* gas-phase abstraction Pt(CH3)2(cod) + OH → Pt(CH2)(CH3)(cod) + H2O, cod: 1,5-cyclooctadiene: ωB97X-D3(BJ) C–H interatomic distance for the bond that reacts in the first reactant 1.10 angstrom, Mayer bond order of the reacting C-H bond in the first reactant 0.96, first reactant's Hirshfeld charge on platinum 0.36 e, partial charge on the reacting carbon atom of the first reactant (Hirshfeld) -0.27 e
* H⁻ + Zn(CF<sub>3</sub>)⁺ ion-pair channel of gas-phase ZnH(CF<sub>3</sub>) under electron impact: B2GP-PLYP-D3(BJ)//ωB97X-D3(BJ) (remark: not checked against measurements) minimum energy thermochemically required for the reaction at 0 K 10.97 eV
* cubic diamond (C), Zn<sub>i</sub>, charge state -1, 1 unpaired electron, free-carrier scattering neglected: PBEsol (partly with r2SCAN force constants) + T-matrix and Boltzmann transport (remark: the same calculation in r2SCAN missed its lab check on dopants that give free carriers; leaves out scattering by the defect's spin or reorientation; rough, as it's largely extrapolated to long waves; from a small supercell, whose images affect the defect strongly) 300 K lattice thermal conductivity at a defect density of 1E21 cm-3 136 W/m·K
* anatase (TiO<sub>2</sub>), Cu<sub>Ti</sub>, charge -1, spin 1, about D2d symmetry, nucleus: O with 2 Ti at 1.90 to 1.91 Å and 1 Cu at 1.99 Å, 1.99 Å from the atom with the most spin, mean of 2 alike: PBEsol on HSE06 geometries a<sub>iso</sub>(¹⁷O) -21.0 MHz, ¹⁷O axial hyperfine parameter b with A∥ = a + 2b -14.1 MHz, electric quadrupole interaction constant eQV_zz/h of O-17 2.86 MHz, Voronoi spin population of the atom 0.180 electrons
* InGaZnO<sub>4</sub> (amorphous, low density, 5.53 g/cm³), Zn atom (bonded to 4 O; 3.77 Å from the defect) at interstitial H (charge -1; as H on metal; nearest metals Ga at 1.6 Å, Zn at 2.0 Å, Ga at 2.6 Å, Zn at 3.1 Å and In at 3.2 Å): r2SCAN (remark: such values missed their lab check; a learned potential made the glass; usually not the lowest form at this charge) QCC C_Q for Zn-67 14.0 MHz, asymmetry parameter η of the electric field gradient tensor 0.52
* electron-impact fragmentation of W(CO)<sub>3</sub> gas into the anion W(CO)<sub>2</sub>⁻ and the cation CO⁺: CCSD(T)//ωB97X-D3(BJ) (remark: not checked against measurements) minimum energy thermochemically required for the reaction at 0 K 14.98 eV
* clean Rh(111) surface, N atom (bonded to 2 H and C, and to Rh of the surface) of intact adsorbed MeNH2, coverage = 1.01/nm2: r2SCAN+rVV10 d(N–H) 1.02 angstrom, d(N–C) 1.48 angstrom, N(adsorbate)-Rh(surface) bond distance 2.13 angstrom, z coordinate relative to the highest non-hydrogen atom of the slab without adsorbate 2.2 angstrom
* oxygen interstitial (O_i) in amorphous In-Ga oxide with In:Ga = 1:1, at a site where it rests at charge 0 as a peroxide ion, with O bonded to Ga at 1.96 Å, Ga at 2.01 Å, and O bonded to Ga at 1.89 Å, Fermi level at the conduction band minimum, against ½O2: DD-PBE0 (remark: a learned potential made the glass; not checked against measurements, and a related check on crystals missed; one site in one model) formation energy of the defect in the 0 charge state 1.11 eV, formation energy of the defect in the -2 charge state -1.53 eV
* an isolated pair of neutral Ar and Se atoms, lowest electronic state found, head-on collision, by centre-of-mass energy: scalar-relativistic PBE0 (remark: not checked against measurements) minimum internuclear distance at a collision energy of 1 eV 2.409 angstrom, minimum internuclear distance at a collision energy of 3 eV 1.889 angstrom, minimum internuclear distance at a collision energy of 10 eV 1.577 angstrom, minimum internuclear distance at a collision energy of 30 eV 1.317 angstrom, minimum internuclear distance at a collision energy of 100 eV 1.034 angstrom, minimum internuclear distance at a collision energy of 300 eV 0.765 angstrom
* SnSe<sub>2</sub> monolayer supported on a polar α-In<sub>2</sub>Se<sub>3</sub>-like In<sub>2</sub>S<sub>3</sub> monolayer, cells: 1×1 on 1×1, strained to fit: polar layer, polar-layer dipole: away from SnSe<sub>2</sub>, contact side: sixfold (CN = 6): r2SCAN+rVV10 (remark: not checked against measurements) interlayer binding energy E<sub>b</sub> 16.12 meV Å⁻², vdW gap d<sub>vdW</sub> (atomic plane to atomic plane) 3.070 angstrom, electrostatic potential difference (top vacuum minus bottom vacuum) -1.611 V, Δn<sub>e</sub> (polar layer → SnSe<sub>2</sub>) -1.17 ×10¹² cm⁻²
* isolated neutral Y–Bi atom pair, lowest-energy electronic solution found: scalar-relativistic r2SCAN energy of the second-lowest electron configuration found relative to the lowest at r = 1.4 Å 0.52 eV, energy of the second-lowest electron configuration found relative to the lowest at r = 1.5 Å 0.57 eV, energy of the second-lowest electron configuration found relative to the lowest at r = 1.6 Å 0.45 eV, energy of the second-lowest electron configuration found relative to the lowest at r = 1.8 Å 0.15 eV, energy of the second-lowest electron configuration found relative to the lowest at r = 2 Å 0.18 eV, energy of the second-lowest electron configuration found relative to the lowest at r = 2.2 Å 0.42 eV
* wurtzite Al0.75Sc0.25N with Si on 18.8% of the cation sites and compensating vacancies on 6.25% of the cation sites, stress-free, one quasi-random Al24Sc12Si9N48 cell, single domain: PBEsol (remark: not checked against measurements) elastic tensor component C<sub>11</sub> 292 GPa, elastic tensor component C<sub>12</sub> 142 GPa, elastic tensor component C<sub>13</sub> 111 GPa, elastic tensor component C<sub>33</sub> 183 GPa, elastic tensor component C<sub>44</sub> 99 GPa
* SiC (P6<sub>3</sub>mc, #186), recoiling Si atom, one simulation of a 67.5 eV primary knock-on atom with 4 bonds to C on one of the crystallographically distinct 4H sites, supercell of 192 atoms at 0 K, launched in the [0.71 0.07 -0.78 1] direction, 22° from head-on to a bonded atom, along a line missing the carbon atom 1.8 Å ahead by 0.7 Å: HSE06 on r2SCAN geometries (remark: not checked against measurements) excess potential energy ΔE<sub>pot</sub> over the pristine lattice at the trajectory's highest-energy snapshot 51.90 eV
* alpha-Al<sub>2</sub>O<sub>3</sub> (R-3c, #167), Vac<sub>O</sub>-Vac<sub>O</sub> complex, charge -2, atom: Al with 3 O at 1.92 to 2.16 Å and 1 Al at 2.40 Å, 1.3 Å from the defect: r2SCAN ΔSCF (remark: such values missed their lab check, which had only other elements) Al 2p core-level shift (CLS) referenced to the ideal bulk crystal -3.30 eV, initial-state component of the aluminum 2p XPS chemical shift, referenced to the defect-free host -2.40 eV, final-state contribution to the Al 2p core-level shift relative to the perfect crystal -0.90 eV
* CO2 adsorbed on Si0.5Ge0.5(100)-(2×1), with one H on each dimer atom, coverage 0.82 per nm², intact: rev-vdW-DF2//r2SCAN+rVV10 (remark: not checked against measurements; one random arrangement of the alloy) adsorption energy (negative if bound) -0.15 eV
* BaCd<sub>2</sub> (Imma, #74), crystal structure from r²SCAN, cell edges a, b, c in order of increasing length: r2SCAN G/A (ballistic) across (111) 0.262 ×10¹⁵ S/m²